Calculated properties

- rhombohedral Pb₄CdSTe₄ (R3̄m), at 6 GPa: r2SCAN ΔV/V -9.691 %
- MnCo2Pd (P4mm), at 3 GPa: r2SCAN ΔV/V -1.818 %
- LiAgPb2I6 (R3), at 2 GPa: r2SCAN ΔV/V -7.647 %
- tetragonal GaAlN₂ (P4/nmm), at 8 GPa: r2SCAN ΔV/V -2.849 %
- rhombohedral CS₂ (R3̄c), at 8 GPa: r2SCAN+D3(BJ) ΔV/V -31.72 %
- rhombohedral Ba₂IrCu (R3m), at 2 GPa: r2SCAN ΔV/V -8.165 %
- trigonal GeSiC (P3m1), at 3 GPa: r2SCAN ΔV/V -2.132 %
- trigonal TiNbNi₂Zn₂ (P3̄m1), at 5 GPa: r2SCAN ΔV/V -2.781 %
- trigonal CaScAu₂Ga₂ (P3̄m1), at 8 GPa: r2SCAN ΔV/V -8.758 %
- rhombohedral Mo₂Cr₃Fe (R3̄m), at 12 GPa: r2SCAN ΔV/V -3.850 %
- hexagonal NaCaLuH₆ (P6̄), at 2.5 GPa: HSE06 ΔV/V -4.441 %
- r-BN (R3m), at 4.5 GPa: r2SCAN+rVV10 ΔV/V -7.730 %
- rhombohedral Co₂NiCu₃Sn₆ (R3̄), at 16 GPa: r2SCAN ΔV/V -10.50 %
- Cu2ZnPbSe4 (I-4), at 2 GPa: r2SCAN ΔV/V -3.073 %
- tetragonal LuScTi₄Co₆ (I4/mmm), at 2.5 GPa: r2SCAN ΔV/V -1.754 %
- trigonal ZrSn₂S₄Se₂ (P3m1), at 1 GPa: r2SCAN+D3(BJ) ΔV/V -3.122 %
- trigonal As₂O₃ (P31c), at 2.5 GPa: r2SCAN ΔV/V -10.61 %
- La2PtAl3 (R-3m), at 1 GPa: r2SCAN ΔV/V -1.113 %
- rhombohedral In₃Al₂P₃As₂ (R3m), at 6 GPa: HSE06 ΔV/V -6.944 %
- tetragonal B₂NP (P4̄m2), at 4 GPa: r2SCAN ΔV/V -1.661 %
- tetragonal In₅GaS₈ (I4̄), at 6 GPa: r2SCAN ΔV/V -14.64 %
- trigonal CdZn₅S₄Se₂ (P3m1), at 0.5 GPa: r2SCAN ΔV/V -0.697 %
- tetragonal Al₅P₂As₃ (I4̄m2), at 3 GPa: r2SCAN ΔV/V -3.368 %
- tetragonal WMoSn (I4/mmm), at 1.5 GPa: r2SCAN ΔV/V -0.842 %
- tetragonal Cr₂Mn₃Al (P4/mmm), at 5 GPa: r2SCAN ΔV/V -1.893 %
- rhombohedral BaMg₂As₂O₈ (R3̄), at 4.5 GPa: r2SCAN ΔV/V -6.714 %
- wurtzite AlAs, at 3 GPa: r2SCAN ΔV/V -3.574 %
- trigonal Sc₂InGaO₆ (P3̄m1), at 1.5 GPa: HSE06 ΔV/V -0.843 %
- tetragonal Co₄Ni₄AsP₃ (I4mm), at 10 GPa: r2SCAN ΔV/V -4.314 %
- L10 FePt (P4/mmm), at 12 GPa: r2SCAN ΔV/V -4.779 %
- hexagonal Ga₂TeS (P6₃mc), at 1 GPa: HSE06+D3 ΔV/V -4.597 %
- tetragonal Si₂C₃ (I4̄m2), at 5 GPa: r2SCAN ΔV/V -1.951 %